Calculated properties

amorphous In-Zn oxide (In:Zn = 1:3), O atom (of a hydroxyl; neighbours Zn at 1.98 Å (which has 4 O), In at 2.17 Å (5 O), Zn at 2.33 Å (5 O); H at 0.996 Å; 1.0 Å from the defect) at interstitial H (charge +1; as a hydroxyl; nearest metals Zn at 2.5 Å, In at 2.6 Å, Zn at 2.6 Å, Zn at 2.6 Å and Zn at 2.6 Å)
functional: r²SCAN ΔSCF
remark: a learned potential made the glass; without the cell's charged background, about 0.2 eV higher per unit of positive charge
core-level O 1s binding-energy shift (relative to its element's mean in the defect-free film): 1.74 eV

a-GaZnO (Ga:Zn = 2:1), O atom (bonded to 2 Ga and 1 Zn; 2.88 Å from the defect) at an O vacancy (charge 0; the missing O was bonded to 3 Ga; nearest metals Ga at 1.4 Å, Ga at 1.6 Å, Ga at 2.3 Å, Zn at 3.2 Å and Ga at 3.3 Å)
functional: LAK on r²SCAN geometries
remark: such values missed their lab check; a learned potential made the glass
quadrupole coupling C_Q of ¹⁷O: 5.01 MHz

single adatom of Mo on Ru(0001) with one quarter of its top-layer sites taken by Zr
functional: r²SCAN+rVV10
remark: the added element's arrangement is assumed
distance to the nearest Ru atom (at its lowest site): 2.34 Å
height above the clean surface's outermost atom (at its lowest site): 1.31 Å
Bader charge (at its lowest site): 0.24 e
magnitude of its Hirshfeld spin moment (at its lowest site): 0.00 μB

isolated neutral Ge–Tl diatomic system, b = 0 trajectory on the lowest electronic state found, as a function of relative translational energy
functional: scalar-relativistic PBE0
remark: not checked against measurements
distance of closest approach (at 300 eV): 0.932 Å
distance of closest approach (at 1000 eV): 0.687 Å
distance of closest approach (at 3000 eV): 0.506 Å